Computed values

Calculations on monoclinic Ba6MgHf3RuOsO18 (No. 6) with r2SCAN yield a cell volume per atom of 13.9 Å³/atom. Calculations on orthorhombic MnAlO2(BO3) (No. 36) with r2SCAN+U yield a formation energy per atom of -2.49 eV per atom. With r2SCAN+rVV10, we obtain for rock-salt BaSe (Fm-3m) a magnetic moment of 0.00 μB per atom. Calculations on RbFeTe2 (I-4m2) with r2SCAN yield a magnetic moment of 0.00 μB per atom. Calculations on CrAgGe2 (P21) with r2SCAN yield a density ρ of 7.47 g/cm3, a formation energy with respect to competing phases of 251 meV atom⁻¹, a cohesive energy (E_coh) of 3.28 eV per atom and a density of states at the Fermi level of 0.38 per eV per atom. With r2SCAN, we obtain for Co2GaB (P-3m1) a magnetic moment of 0.00 μB per atom. Calculations on trigonal Mg3B2I12 (No. 147) with diffusion Monte Carlo on cohesion (with LDA's fixed nodes, against r2SCAN) yield a change in cohesive energy on going from DFT to diffusion QMC of 0.08 eV per atom. Calculations on monoclinic CrGeO3(OH) (No. 9) with r2SCAN yield an energy by which the lowest altermagnetic ordering is favored over its best non-AM competitor of -2.3 meV per magnetic atom.